## L12 PtNi3 [Pm-3m], (111) surface, 4.2 Å film
PBE results
average DOS within approximately ±0.2 eV of the Fermi level: 1.795 states/eV per atom
spin polarization near the Fermi level: -77.93 %
largest on-site spin moment: 0.795 μB

## CrB-type VB [Cmcm]
PW91 results
average DOS within approximately ±0.2 eV of the Fermi level: 0.311 states/eV per atom
mean Fermi velocity ⟨vF⟩: 3.818 10⁵ m/s

## NbSe2 [P63/mmc], sheet, number of layers: 2
PBE+D3(BJ) results
average DOS within approximately ±0.2 eV of the Fermi level: 0.863 states/eV per atom

## ε-FeSi-type NiSi, (001) surface plane, 9.0 Å thick film
PBEsol results
average DOS within approximately ±0.2 eV of the Fermi level: 0.360 states/eV per atom

## AgInBi [Imm2]
PBEsol results
average DOS within approximately ±0.2 eV of the Fermi level: 0.435 states/eV per atom
mean Fermi velocity ⟨vF⟩: 9.280 10⁵ m/s

## TaNbRu2 [P4/mmm], (110) surface, 6.4 Å film
PBEsol results
average DOS within approximately ±0.2 eV of the Fermi level: 0.830 states/eV per atom

## Nb2CN [P3m1], (11-20) surface plane, 6.5 Å thick film
PBE results
average DOS within approximately ±0.2 eV of the Fermi level: 0.555 states/eV per atom

## Li2AgCd [F-43m], (100) surface plane, 6.9 Å thick film
PBE+D3 results
remark: doubtful
average DOS within approximately ±0.2 eV of the Fermi level: 0.467 states/eV per atom

## NiAl3 [R-3m], (11-20) surface, 5.7 Å film
PBEsol results
average DOS within approximately ±0.2 eV of the Fermi level: 0.534 states/eV per atom

## PtNiAl3, (11-20) film, about 8 Å thick, with Ru for the outermost Al
PBE results
average DOS within approximately ±0.2 eV of the Fermi level: 0.775 states/eV per atom
spin polarization near the Fermi level: -0.11 %
largest on-site spin moment: 0.159 μB

## LiNiO2 [I41/amd], (001) surface plane, 4.2 Å thick film
r2SCAN results
average DOS within approximately ±0.2 eV of the Fermi level: 0.528 states/eV per atom

## InAl2 [P-3m1], (10-10) surface plane, 13.3 Å thick film
PBE results
average DOS within approximately ±0.2 eV of the Fermi level: 0.446 states/eV per atom